Formula, Space group, System, Method, Remark, Result
NbW3S8, "C2/m, monoclinic", -, r2SCAN+D3(BJ), -, volume 18.3 Å³/atom
SrS2, "I4/mcm, tetragonal", -, DFT-LDA, -, energy of formation -1.72 eV/atom
Y5Ta2O12, "C2/m, monoclinic", -, HISS+SOC, "doubtful: a missing or small moment may come from starting with too little spin, or none", density of states within about 0.4 eV of the Fermi level 0.055 states/eV per atom
CaSc2ZrO6, "R-3, rhombohedral", -, MACE-MPA-0 (machine-learned potential), -, elastic constant C44 52.27 GPa; Poisson's ratio (Hill average) 0.277; longitudinal speed of sound in a polycrystal 7.520 km/s; transverse speed of sound in a polycrystal 4.178 km/s; elastic Debye temperature 576.6 K
CsVOBrCl3, "P1, triclinic", -, HSE06 hybrid DFT, -, calculated smallest direct gap 2.189 eV
BaAg2GaGe, "I-4m2, tetragonal", -, PET-MAD-S 1.6 (machine-learned potential), -, volume 23.9 Å³/atom
AgAlSiS4, I-4, -0.5% biaxial strain in the (001) plane, r2SCAN meta-GGA, -, volume 22.0 Å³/atom
Mg2SbH, P4/nmm, -, DFT-LDA, -, volume 17.1 Å³/atom